DFT results

[scalar-relativistic LDA] an isolated pair of neutral O and Co atoms, lowest electronic state found, head-on collision, by centre-of-mass energy (remark: not checked against measurements): r_min at 1 eV = 1.172 Å, r_min at 3 eV = 1.139 Å, r_min at 10 eV = 1.054 Å, r_min at 30 eV = 0.916 Å, r_min at 100 eV = 0.718 Å, r_min at 300 eV = 0.547 Å
[LAK with a full core hole on r2SCAN geometries] a-InGaZnO₄ at a low density of 5.24 g/cm³, O atom (neighbours Ga at 1.81 Å (which has 4 O), Zn at 1.89 Å (3 O), In at 2.08 Å (5 O)), quenched sample no. 4, free of defects, convolved with a 1 eV broadening function, energies calibrated on the observed peak of ZnO (remark: such values missed their lab check; a learned potential made the glass): X-ray absorption onset E_onset at the O K edge (0.25 Mb criterion) = 532.37 eV, centre of gravity of the oxygen K-edge X-ray absorption spectrum over 528–548 eV = 538.14 eV, photon energy of the 1st of 3 absorption maxima at the oxygen K edge = 533.6 eV, energy of the 2nd of 3 peaks in the O K-edge XANES = 535.2 eV, hν at O K-edge XAS peak 3 of 3 = 537.1 eV
[PBEsol] zinc-blende Ge₀.₅Si₀.₅ (F4̄3m, #216), platinum substituting for germanium (Pt_Ge), ordered structure, neutral charge state (remark: rough, as its electronic state depends on the k-points): interatomic separation r(Pt-Si) for the 4 Si atoms closest to Pt = 2.32 Å
[PBEsol on r2SCAN+rVV10 geometries] anatase-structured TiO₂, film orientation: (112), biaxial strain: +1%, space group: C2/c, axes: ideal anatase cell with a ≤ b (remark: not checked against measurements): mean Ti Born charge Z* parallel to a = 6.54 e, mean titanium dynamical effective charge along the b axis = 6.54 e, mean titanium Born dynamical charge along c = 5.74 e, mean O Born charge Z* parallel to a = -3.27 e, mean oxygen dynamical effective charge along the b axis = -3.27 e, mean oxygen Born dynamical charge along c = -2.87 e
[r2SCAN+rVV10] polar orthorhombic Hf₀.₅Zr₀.₅O₂ (space group 29) with cation-site Y at 12.5% and compensating O vacancies on 3.12% of the O sublattice, 0 GPa, Hf₁₄Zr₁₄Y₄O₆₂ quasirandom supercell, single configuration: Y effective coordination number = 6.8, mean bond distance of Y to its bonded neighbours = 2.287 Å, Hf effective coordination number = 6.5, mean bond distance of Hf to its bonded neighbours = 2.122 Å, Zr effective coordination number = 6.6, mean bond distance of Zr to its bonded neighbours = 2.143 Å
[HSE06-D3(BJ)//r2SCAN+rVV10] amorphous Al2O3 with 7.2 OH per nm², reaction O-H* + MoCl5 → O-MoCl4* + HCl at a full inhibitor layer of iodoethane (bound by EtI + H* → C2H5* + HI; 4.5 per nm²), 1.11 nm² cell (remark: not checked against measurements; one patch of a glass that a learned potential made; the slab has a lower form): overall reaction energy, separated reactants to separated products = -0.87 eV
[r2SCAN] RuAl (Pm-3m), (100) surface, 17.9 Å slab, relaxed in the 1×1 cell, cut between atomic planes 1.49 Å apart, with Ru outermost on one side and Al on the other, on the side cut with Al outermost, for the Ru atom 1.22 Å below the outermost atom (remark: r2SCAN probably overstates the clean faces' magnetism): vertical shift from the bulk lattice site (positive towards the vacuum) = 0.05 Å, lateral displacement relative to the bulk-terminated position = 0.00 Å, q_Bader = -2.61 e, shortest ruthenium-aluminum distance = 2.437 Å, on-site magnetic moment m = 0.00 μB
[HSE06 on r2SCAN geometries] a-GaZnO (Ga:Zn = 1:1), O atom (bonded to 2 Ga and 1 Zn at 1.85 to 1.95 Å) (the lower in coupling of 2 such), quenched structure 1, no defects (remark: such values missed their lab check; a learned potential made the glass): ¹⁷O C_Q = -3.22 MHz